First-principles data

According to r2SCAN+rVV10, calcium yttrium mercury telluride (CaY₄Hg₂Te₂) (space group Cmce) has a crystallographic density Dx of 6.96 g/cm³, an energy relative to competing phases of 59 meV/atom, a crystal binding energy relative to isolated atoms of 3.93 eV per atom and a total density of states (TDOS) at EF of 0.07 per eV per atom.

At the DFT-PBEsol level, lead palladium oxide (PbPd₂O₄) (space group I4₁/a) shows a crystallographic density Dx of 9.44 g/cm³, an energy relative to competing phases of -25 meV/atom and a total density of states (TDOS) at EF of 0.48 per eV per atom.